First-principles data

Cd2SeTe(010) surface (#8), 8.9 Å slab by DFT-r2SCAN → ionization energy 5.79 eV